Calculations on cubic rocksalt (B1) ZnO with sodium and indium substituting 8.33% and 8.33% of the cations, respectively (fully relaxed Zn40Na4In4O48 supercell, one special quasi-random structure) with r2SCAN+rVV10 yield an effective coordination of Zn atoms of 5.8, a mean bond distance of Zn to its bonded neighbours of 2.133 Å, an effective coordination of In atoms of 6.0, a mean bond distance of In to its bonded neighbours of 2.161 Å, an effective coordination of Na atoms of 5.9 and a mean bond distance of Na to its bonded neighbours of 2.276 Å.

With r2SCAN+rVV10, we obtain for wurtzite ZnS with Mg on 50% of the cation sites (stress-free, one quasi-random Zn24Mg24S48 cell) an effective coordination of Zn atoms of 4.0, a mean bond distance of Zn to its bonded neighbours of 2.343 Å, an effective coordination of Mg atoms of 4.0, a mean bond distance of Mg to its bonded neighbours of 2.431 Å, an effective coordination of S atoms of 4.0 and a mean bond distance of S to its bonded neighbours of 2.383 Å.

With r2SCAN+rVV10, we obtain for layered hexagonal (held flat) ZnO with Ca on 25% of the cation sites (clamped to the wurtzite phase's (0001) plane at +3% biaxial strain, one quasi-random Zn36Ca12O48 cell) an effective coordination of Zn atoms of 3.8, a mean bond distance of Zn to its bonded neighbours of 1.990 Å, an effective coordination of Ca atoms of 4.8, a mean bond distance of Ca to its bonded neighbours of 2.224 Å, an effective coordination of O atoms of 3.8 and a mean bond distance of O to its bonded neighbours of 2.035 Å.

Calculations on Al0.67Sc0.33N, layered hexagonal, buckling suppressed by constraint, cation-site dopants Zn (8.33%) and Hf (8.33%) (fully relaxed Al24Sc16Hf4Zn4N48 supercell, one special quasi-random structure) with r2SCAN+rVV10 yield an effective coordination of Zn atoms of 4.5, a mean bond distance of Zn to its bonded neighbours of 2.115 Å, an effective coordination of N atoms of 4.4 and a mean bond distance of N to its bonded neighbours of 2.038 Å.

With r2SCAN+rVV10, we obtain for rock salt Zn0.67Mg0.33O with Ca on 16.7% of the cation sites (stress-free, one quasi-random Zn24Mg16Ca8O48 cell) an effective coordination of Zn atoms of 5.7, a mean bond distance of Zn to its bonded neighbours of 2.140 Å, an effective coordination of Mg atoms of 5.9, a mean bond distance of Mg to its bonded neighbours of 2.124 Å, an effective coordination of Ca atoms of 5.9 and a mean bond distance of Ca to its bonded neighbours of 2.268 Å.